formula, symmetry, method, remark, net magnetic moment μ [Bohr magnetons per atom]
cesium antimonide (Cs2Sb3), "Fmmm, #69", r2SCAN+rVV10, -, 0.00
LaGdCuTiO6, "P21, #4", HSE, -, 0.00
Li2Al4NbVN8, P21, r²SCAN, -, 0.00
CaNi2Cu2Al, Cmmm, r²SCAN, -, 0.00
Pr2O2S, "P63/mmc, #194", r2SCAN+rVV10, 4f moments left out, 0.00
potassium yttrium fluoride (KYF4), "P4/mmm, #123", r²SCAN, -, 0.00
intermetallic CoRu3, "P-6m2, #187", r²SCAN, -, 0.41
intermetallic LaPd4Au, "F-43m, #216", r²SCAN, -, 0.00
potassium molybdenum oxide (KMoO3), "Pm-3m, #221", r2SCAN+rVV10, the magnetic order is undecided, 0.03
CaSnSe2, R-3m, r2SCAN+rVV10, -, 0.00
iron oxide (FeO), "I-4m2, #119", r2SCAN+U, -, 0.00
Na4CdTl3, P-4m2, r²SCAN, -, 0.00
MgTi2Ge2O9, "C2/c, #15", r²SCAN, -, 0.00
CdZn3Sb8O16, P1, r2SCAN+rVV10, -, 0.00
KLuMg4S6, R-3m, HSE, -, 0.00
barium nickel oxide (BaNiO3), "P63cm, #185", r2SCAN+U, -, 0.00
lead tin sulfide (PbSnS2), "R3m, #160", r²SCAN, -, 0.00
zinc-blende GaSb, "F-43m, #216", r²SCAN, -, 0.00
strontium lanthanum molybdenum oxide (SrLa2MoO6), "P21/c, #14", r2SCAN+U, -, 0.00
Al2SbAs, P-4m2, r2SCAN+rVV10, -, 0.00
nickel germanide (Ni3Ge2), "Cmcm, #63", r²SCAN, -, 0.00
Gd3PSe3, Pm-3m, r²SCAN, -, 0.00
α-Bi2O2(SeO3), "Aem2, #39", r2SCAN+rVV10, -, 0.00
WAs2Te2, "P3m1, #156", r2SCAN+rVV10, -, 0.00